Computed values

| compound | symmetry | system | functional | ⟨dNN⟩ [Å] | distance from iodine to the closest atom in its first coordination shell [Å] | longest I bond length in the first coordination shell [Å] |
|---|---|---|---|---|---|---|
| Rb2TeBr2Cl2I2 | C2/m | -4.5% uniaxial strain along [010], other dimensions held | HSE06 | 2.851 | 2.916 | 2.916 |